First-principles data

With TPSS, we obtain for LiLuPdSi (F4̄3m) an average electron effective mass of 0.39 m0.
Calculations on wurtzite-derived zinc antimony nitride (Cmc2₁) with r2SCAN yield an average electron effective mass of 0.09 m0.
With r2SCAN, we obtain for GeLi₄SiTe₆ (Pmm2) (superlattice with a 1 + 1 repeat) (remark: doubtful: the gap is so narrow that the bands may be inverted) an average electron effective mass of 0.31 m0.
Calculations on Rb2TeSeS4 (P1) with HSE06 yield an average electron effective mass of 0.90 m0.
Calculations on Hg₂InLiS₂Se₂ (C2) (superlattice with a 1 + 1 repeat) with r2SCAN yield an average electron effective mass of 0.14 m0.
With PBEsol, we obtain for AlAs₄Ga₂In (Pc) (superlattice with a 2 + 2 repeat) (remark: doubtful: the gap is so narrow that the bands may be inverted) an average electron effective mass of 0.03 m0.
With PBEsol, we obtain for Cd₂Cs₂LaS₆Sc (C2/m) (superlattice with a 1 + 1 repeat) an average electron effective mass of 1.10 m0.
With r2SCAN, we obtain for Pt₃Rb₂S₄ (Fmmm) an average electron effective mass of 0.87 m0.